Computed values

Compound, Space group, Functional, Result, observed
ZrCu6Al6, Immm, r²SCAN, "width of the hyperbolic region 0.00 eV; mean ε2 over 800–2500 nm (interband only, no Drude term) 34", -
CoLi₂Rb₂O₄, "P1̄, No. 2", r2SCAN+U, E(VB) − E(VB−1) in the spin channel of the valence-band maximum 0.07 eV, -
CsPuGeTe3, P21/m, r2SCAN+rVV10 shifted to the HSE06 gap, refractive index n (λ → ∞) 2.79; optical dielectric constant 7.77; refractive index at 589 nm 2.99; optical anisotropy Δn in the long-wavelength limit 0.560; birefringence (λ = 589 nm) 0.417; direct optical absorption onset E_onset at 1 μm⁻¹ 1.37 eV, -
Pt₄Pd₅V, "C2/m, No. 12", r²SCAN, elastic shear modulus 75.5 GPa; Young's modulus E 203 GPa; Poisson's ratio (μ) 0.34; density 15.2 g/cm3; bulk modulus −V(∂P/∂V) 218 GPa; universal anisotropy index (5G_V/G_R + K_V/K_R − 6) 0.64, -
scheelite-type cesium pertechnetate, "I4₁/a, No. 88", r²SCAN, mean atoms-in-molecules (AIM) basin volume for Cs 36.1 Å^3; mean atoms-in-molecules (AIM) basin volume for Tc 11.3 Å^3; mean atoms-in-molecules (AIM) basin volume for O 19.6 Å^3, -
ScCsP₂S₇, "C2, No. 5", r2SCAN+rVV10, "electron density-of-states effective mass 1.7 m_0; 300 K effective density of conduction-band states N_C 5.6e+19 cm⁻³; CB1–CB2 separation 0.40 eV; effective mass of holes 2.4 m_0; m*_DOS,h 2.7 m_0; effective DOS N_v (T = 300 K) 1.1e+20 cm⁻³", -
LiNa₂I₂Br, "Cmc2₁, No. 36", r2SCAN+rVV10, "electron density-of-states effective mass 0.31 m_0; 300 K effective density of conduction-band states N_C 4.4e+18 cm⁻³; CB1–CB2 separation 0.82 eV; effective mass of holes 1.8 m_0; m*_DOS,h 3.1 m_0; effective DOS N_v (T = 300 K) 1.4e+20 cm⁻³", -
NpPtSr₂O₆, "C2/m, No. 12", HSE, calculated energy gap 2.19 eV, -
C12H10Cl2HgN2O4, P-1, HSE, calculated lowest direct bandgap 3.36 eV; calculated band gap with SOC 3.33 eV; calculated smallest direct gap including spin–orbit coupling (SOC) 3.33 eV, -
Ni₃MoCa₂P₄, "P4̄m2, No. 115", r²SCAN, electric field gradient V_zz at Ca 0.18 ×10²¹ V/m²; asymmetry parameter η of the Ca EFG tensor 0.63; absolute value of the nuclear quadrupole coupling constant of calcium 0.181 MHz; highest nuclear quadrupole resonance frequency of calcium 0.037 MHz; electric field gradient V_zz at Mo -2.09 ×10²¹ V/m²; asymmetry parameter η of the Mo EFG tensor 0.00, -
ZrTaMo2, Imm2, r²SCAN, mean atoms-in-molecules (AIM) basin volume for Zr 14.1 Å^3; mean atoms-in-molecules (AIM) basin volume for Ta 17.9 Å^3; mean atoms-in-molecules (AIM) basin volume for Mo 19.2 Å^3, -
USrBa₂O₆, "R3̄, No. 148", r²SCAN, enthalpy of formation -3.34 eV atom⁻¹, "USrBa2O6 (perovskite type): formation enthalpy = -3257.3 kJ/mol, or -3.376 eV/atom (298.15 K, solution calorimetry)"
BaVO3, Cm, r2SCAN+U, enthalpy of formation -2.89 eV atom⁻¹, -
Fe₈Ge₂B₃, "Pmmn, No. 59", r²SCAN, on-site magnetic moment m_Ge -0.08 Bohr magnetons, -
Au₃PtSr₂, "Pmm2, No. 25", r²SCAN, "mean ε2 over 800–2500 nm (interband only, no Drude term) 8.6", -
C12H17NO4, C2/c, HSE, calculated energy gap 4.87 eV, -